DFT results

crystal; symmetry; system; functional; result
PdNb2S6; C2/m, no. 12; -; r2SCAN+rVV10; "energy per unit area required to peel a layer from the bulk 22.7 meV/Å²; exfoliation energy E_exf 75 meV/atom; Fermi-level DOS of the isolated layer 0.15 per eV per atom; valence–conduction band overlap in the monolayer 0.31 eV; monolayer WF 5.78 eV"
NiGd2O4(103) slab; I4/mmm, no. 139; terminated by a half layer of O over O and Gd; r2SCAN+U; mean tensile surface stress (τ_11 + τ_22)/2 -0.3 N/m